Calculated properties

We ran Quantum ESPRESSO (B86bPBE-XDM) on a system of composition SiH2I(CN) and found that its lattice energy E_latt is 69.7 kJ/mol and its molar volume V_m is 64.9 cm³/mol.